| crystal | system | functional | remark | N 1s core-level binding energy (CLBE, from the surface's pre-adsorption vacuum level, aligned to one measured peak) [eV] |
|---|---|---|---|---|
| bare α-Al2O3(0001) | N atom (bonded to 2 C, and to Al of the surface) of intact adsorbed pyridine, coverage 0.73 per nm² | r²SCAN ΔSCF on r²SCAN+rVV10 geometries | less sure, as electrons probably drifted into a level that the hole pulls down | 405.99 |